We ran r2SCAN+rVV10 on RuO4 adsorbed on amorphous SiO2 with 4.1 F per nm² (1.45 nm² cell) (remark: one patch of a glass that a learned potential made; the slab has a lower form) and found that its nearest-neighbour distance from the molecule's Ru to surface O is 3.30 Å and its Bader net charge of the adsorbate is -0.01 e.